DFT results

CuAl<sub>2</sub> [I4/mcm, no. 140], substitutional Re impurity at the Cu site (Re<sub>Cu</sub>) by DFT (PBEsol) (remark: not checked against measurements) → ΔE<sub>f</sub> relative to the most stable Re site (Cu-rich limit set by E<sub>f</sub> = 0 for a native defect) 0.02 eV, ΔE<sub>f</sub> relative to the most stable Re site (Al-rich limit set by E<sub>f</sub> = 0 for a native defect) 0.00 eV, ΔE<sub>f</sub> relative to the most stable Re site (midpoint chemical potentials) 0.00 eV